Simulation summary

| compound | case | theory | remark | result |
|---|---|---|---|---|
| (101) face of alpha-cristobalite SiO₂ with 2.4 O-bound trimethylsilyl groups and 2.4 OH groups per square nanometre | Cl atom (bonded to In; one of 3 alike) of intact adsorbed InCl3, at a coverage of 0.61/nm² | HSE06 ΔSCF on r2SCAN+rVV10 geometries | not checked against measurements; one of several forms of this termination | Cl 2p3/2 binding energy shift relative to Cl bonded to In in gas-phase InCl₃ -1.93 eV |
| uncovered (110) face of tungsten | Cl atom (bonded to Si) of intact adsorbed Si(nPr)Cl3, at a coverage of 0.88/nm² | PBEsol ΔSCF on r2SCAN+rVV10 geometries | not checked against measurements; at best metastable, as a reacted form is lower; a charge-transfer final state, so the main line may lie higher | core-level Cl 2p3/2 binding-energy shift (relative to Cl bonded to Si in gaseous Si(nPr)Cl3, after adding the adsorbate-free surface's work function) -0.70 eV |
| bare Cu(110) | Cl atom (bonded to 2 Cu of the surface) of the adsorbed product of the step SiH2Cl2 → SiH2Cl* + Cl*, coverage 0.93 per nm² | PBEsol ΔSCF on r2SCAN+rVV10 geometries | not checked against measurements; the product may have lower forms | Cl 2p3/2 binding energy shift relative to Cl bonded to Si in gas-phase SiH₂Cl₂ (work function of the adsorbate-free surface added) -3.81 eV |
| AlN(10-10), with one F on each top Al and one H on each top N | Cl atom (in BCl2; bonded to B; one of 2 alike) of reacted BCl3 (split into BCl2F (with F from the slab, with no bond to the surface) and Cl (on Al)), at a coverage of 1.08/nm² | PBEsol ΔSCF on r2SCAN+rVV10 geometries | not checked against measurements; other products may be lower | Cl 2p3/2 binding energy shift relative to Cl bonded to B in gas-phase BCl₃ -0.53 eV |
| clean β-Ga₂O₃(010) surface | Cl atom (bonded to 2 Ga of the surface) of reacted SiH2Cl2 (split into SiH2 (on O) and 2 × Cl (on Ga)), at a coverage of 0.73/nm² | HSE06 ΔSCF on r2SCAN+rVV10 geometries | not checked against measurements; the surface is metastable, as it has a lower form; other products may be lower | Cl 2p3/2 binding energy shift relative to Cl bonded to Si in gas-phase SiH₂Cl₂ -0.86 eV |
| uncovered (111) face of silver | Cl atom (in Cl4Mo; bonded to Mo, and to Ag of the surface; one of 3 alike) of the adsorbed product of the step MoCl5 → MoCl4* + Cl*, at a coverage of 0.87/nm² | r2SCAN ΔSCF on r2SCAN+rVV10 geometries | not checked against measurements; may be in another magnetic state; the product may have lower forms; may include a change of magnetic state | Cl 2p3/2 binding energy shift relative to Cl bonded to H in gas-phase HCl (work function of the adsorbate-free surface added) -6.50 eV; Cl 2p3/2 BE shift due to final-state effects, referenced to Cl bound to H in HCl vapor (WF of the adsorbate-free surface added to the BE) -6.18 eV |
| hydroxylated hexagonal La₂O₃(0001) (10.0 OH/nm²) | Cl atom (bonded to Mo; accepting an H bond from O) of intact adsorbed MoO2Cl2, at a coverage of 0.83/nm² | r2SCAN ΔSCF on r2SCAN+rVV10 geometries | not checked against measurements; one of several forms of this termination; the surface is metastable, as it has a lower form; partly dissociated, with a bond stretched by over 18%; a bond of the surface opens; a little less sure, as it converged slowly | Cl 2p3/2 binding energy shift relative to Cl bonded to Mo in gas-phase MoO₂Cl₂ -4.43 eV; core-hole screening part of the Cl 2p3/2 CLS relative to Cl bonded to Mo in an isolated MoO₂Cl₂ molecule -1.15 eV |
| bare wurtzite ZnO(10-10) | Cl atom (in ClF2; bonded to 2 F, and to O of the surface) of reacted ClF3 (split into ClF2 (on O and Zn) and F (on Zn)), coverage 0.75 per nm² | PBEsol ΔSCF on r2SCAN+rVV10 geometries | not checked against measurements; other products may be lower; less sure, as electrons probably drifted into a level that the hole pulls down; functionals disagree widely | Cl 2p3/2 core-level shift with respect to Cl bound to 3 F atoms in gaseous ClF₃ -4.38 eV |
| am-HfO₂ with a surface OH concentration of 6.7 per nm² | Cl atom (bonded to W, and to Hf of the surface) of intact adsorbed WCl6, at a coverage of 0.84/nm² | HSE06 ΔSCF on r2SCAN+rVV10 geometries | not checked against measurements; one small patch, and a learned potential made the glass; at best metastable, as a reacted form is lower; a bond of the surface opens | Cl 2p3/2 binding energy shift relative to Cl bonded to W in gas-phase WCl₆ -3.24 eV |
| Si(111)–OH (one Si–OH bond on each surface Si) | Cl atom (in Cl3Zr; bonded to Zr; one of 3 alike) of reacted ZrCl4 (split into Cl3Zr (on O) and Cl (with no bond to the surface)), at a coverage of 0.87/nm² | PBEsol ΔSCF on r2SCAN+rVV10 geometries | not checked against measurements; an idealized termination; other products may be lower | Cl 2p3/2 binding energy shift relative to Cl bonded to Zr in gas-phase ZrCl₄ -2.85 eV |
| uncovered (0001) face of cobalt | Cl atom (bonded to 3 Co of the surface; one of 2 alike) of reacted AlMeCl2 (split into CH3Al (on Co) and 2 × Cl (on Co)), at a coverage of 1.19/nm² | r2SCAN ΔSCF on r2SCAN+rVV10 geometries | not checked against measurements; other products may be lower | core-level Cl 2p3/2 binding-energy shift (relative to Cl bonded to Al in gaseous AlMeCl2, after adding the adsorbate-free surface's work function) -2.18 eV; initial-state part of the Cl 2p3/2 shift (relative to Cl bonded to Al in gaseous AlMeCl2, after adding the adsorbate-free surface's work function) 1.16 eV; final-state (screening) part of the Cl 2p3/2 shift (relative to Cl bonded to Al in gaseous AlMeCl2, after adding the adsorbate-free surface's work function) -3.34 eV |
| bare (111) slab of bixbyite-phase In₂O₃ | Cl atom (bonded to 2 In of the surface) of reacted SiHCl3 (split into Cl2HSi (on O) and Cl (on In)), at a coverage of 0.56/nm² | r2SCAN ΔSCF on r2SCAN+rVV10 geometries | not checked against measurements; other products may be lower | Cl 2p3/2 binding energy shift relative to Cl bonded to Si in gas-phase SiHCl₃ -3.23 eV; Cl 2p3/2 CLS in the initial-state approximation, relative to Cl bonded to Si in isolated SiHCl₃ molecules -1.29 eV; core-hole screening part of the Cl 2p3/2 CLS relative to Cl bonded to Si in an isolated SiHCl₃ molecule -1.94 eV |